At the r2SCAN meta-GGA level, RuCuZn₂ in Fm3̄m, No. 225 (elements: metals) shows a lowest antisite pair formation energy of 0.15 eV.

At the r2SCAN meta-GGA level, Mn₈Si₂B₃ in Pmmn, No. 59 shows a lowest antisite pair formation energy of 1.54 eV.